{"compound": "Mg2C3", "space_group": "Pnnm", "system": "-2.4% biaxial strain parallel to (001)", "method": "vdW-DF", "total energy per atom referenced to zero strain [meV/atom]": 9.482, "half-trace of the in-plane stress tensor (compression negative) [GPa]": -4.759}